{"compound": "Ag4AuHf", "space_group": "F-43m, #216", "system": "constrained to the HfAuCu4 lattice", "method": "r²SCAN", "mean density of states in a window of roughly ±0.2 eV centred on E_F [states/eV per atom]": 0.543}
{"compound": "CsHg", "space_group": "P-1", "method": "r²SCAN", "mean density of states in a window of roughly ±0.2 eV centred on E_F [states/eV per atom]": 0.730, "Hill shear modulus [GPa]": 2.76, "E_VRH [GPa]": 7.36, "Poisson's ratio (Hill)": 0.334, "polycrystalline longitudinal elastic wave velocity v_l [km s⁻¹]": 1.397, "shear sound speed (polycrystalline) [km s⁻¹]": 0.697}
{"compound": "Al3Ni2Co3Ti2", "space_group": "P4mm, #99", "system": "+1.5% [100] uniaxial strain", "method": "r²SCAN", "mean density of states in a window of roughly ±0.2 eV centred on E_F [states/eV per atom]": 0.523, "electron spin polarization in an energy window around E_F [%]": 29.61, "largest atomic spin magnetic moment [Bohr magnetons]": 1.270}
{"compound": "Al2La4O", "space_group": "I4/mmm, #139", "method": "mBEEF", "mean density of states in a window of roughly ±0.2 eV centred on E_F [states/eV per atom]": 0.601}
{"compound": "1T-TiTe2", "space_group": "P-3m1", "method": "LDA", "mean density of states in a window of roughly ±0.2 eV centred on E_F [states/eV per atom]": 0.512, "mean carrier speed at the Fermi energy [10⁵ m/s]": 4.006}
{"compound": "In3Te4", "space_group": "R-3m", "system": "+1.6% uniaxial strain along [1-100]", "method": "SOGGA11", "mean density of states in a window of roughly ±0.2 eV centred on E_F [states/eV per atom]": 0.198}
{"compound": "titanium(II) selenide", "space_group": "P63/mmc, #194", "system": "constrained to the TiPo lattice", "method": "LDA", "mean density of states in a window of roughly ±0.2 eV centred on E_F [states/eV per atom]": 1.349, "mean carrier speed at the Fermi energy [10⁵ m/s]": 1.683}
{"compound": "InZnPO", "space_group": "Pmc21, #26", "system": "-1.5% [100] uniaxial strain", "method": "r²SCAN", "mean density of states in a window of roughly ±0.2 eV centred on E_F [states/eV per atom]": 0.051, "energy relative to the unstrained structure [meV per atom]": 1.382, "tension-positive uniaxial stress [GPa]": -1.672}